Calculated properties

Ta2MnVPt4 [Cmmm] by r2SCAN meta-GGA (remark: without LO-TO splitting) -> highest Γ-point phonon frequency 260 cm^-1
tetragonal Pd2PtAu [P4/mmm], lattice fixed to that of Pd2CoAu by WC -> density of states within about 0.2 eV of the Fermi energy 1.419 states/eV per atom, Fermi velocity averaged over the Fermi surface 3.030 10⁵ m/s
trigonal CoPdNi4 [P3m1], +1.2% uniaxial strain parallel to [11-20] by SCAN+rVV10 -> net spin moment 0.8 μB per atom
white tin (Sn), biaxial ε_∥ = +2%, (110) plane by HSE06 hybrid DFT -> computed band gap 0.0 eV; vs experimental value: unstrained Sn (I41/amd): band gap 0 eV (a metal, no gap)